According to r²SCAN, Mg₂Rh₄Ga₃ (space group C2/m) has an optical dielectric constant (real part, 633 nm) of 0.34 and an imaginary dielectric function ε_2(633 nm) of 19.
At the r²SCAN+U level, scheelite-type TbCrO₄ (remark: 4f levels left out) shows an energy above the hull (EAH) of 10 meV atom⁻¹, a volumetric mass density of 6.43 g/cm³ and a net non-4f magnetic moment of 0.00 μB per formula unit.
According to r²SCAN, InCrZrS₃ (space group Cmcm) has an absolute value of eQV_zz/h at the chromium nucleus of 6.57 MHz, a highest zero-field quadrupole resonance frequency of the Cr nuclei of 3.38 MHz, a V_zz at the Zr nucleus of 4.14 ×10²¹ V/m², an electric field gradient asymmetry η at the zirconium nucleus of 0.25, an absolute value of eQV_zz/h at the zirconium nucleus of 17.6 MHz and a highest zero-field quadrupole resonance frequency of the Zr nuclei of 5.22 MHz.
At the r²SCAN level, ScHf₃Ir₂ (space group Pmc2₁) shows an ε_2 at 3 eV excluding the intraband (Drude) term of 13 and an ε_2 at 5 eV excluding the intraband (Drude) term of 12.